monoclinic Ni1 S3 Si1 in C2/m by DFT (LDA) -> effective mass of electrons 0.62 m_e
monoclinic F4 In1 La1 in C2/c by DFT-PBEsol -> K_0 9 GPa
BeTlAlSe4 in I-4 by DFT (LDA) -> volume 23.5 Å³ per atom
triclinic ordered SnS1.5Se0.5 in P-1, +1.6% biaxial strain in the (100) plane by rVV10 -> strain energy per atom 4.659 meV/atom, average in-plane normal stress (+ tensile, − compressive) 1.822 GPa
tetragonal B2 N1 P1 in P-4m2 by vdW-DF3-opt2 -> hole conductivity effective mass (directional harmonic mean) 0.321 m_e, Voigt–Reuss–Hill shear modulus 208.4 GPa, isotropic Young's modulus in the Voigt–Reuss–Hill (VRH) scheme 480.1 GPa, elastic stiffness coefficient c11 511.5 GPa, elastic stiffness coefficient c12 51.26 GPa
tetragonal ordered IrGa0.2Al0.8 in P4/mmm by DFT (LDA) (remark: doubtful: it includes the strain energy of another functional's geometry) -> E_form -0.83 eV/atom
rhombohedral Co3 Ga1 Mg2 in R-3m, +1% biaxial strain in the (0001) plane by DFT-HSE06 (remark: doubtful) -> strain energy per atom 2.155 meV/atom, average in-plane normal stress (+ tensile, − compressive) 2.192 GPa
Ga4NAs3 in Pmm2 by DFT-HSE06 -> volume 19.5 Å³ per atom